Computed values

rev-vdW-DF2 predicts that the reaction Ti(CH3)(Cp)* → Ti(Cp)* + CH3* on Si/Ti-terminated Ti5Si3(0001) (remark: the program warned about an electronic state) has a Ti-C distance in the transition state (breaking bond) of 2.62 Å, a magnitude of the transition state's imaginary frequency (rigid slab) of 97 cm-1, a net Bader charge on the adsorbate in the transition state of 0.08 e and a zero-point correction to the forward barrier of 0.07 eV.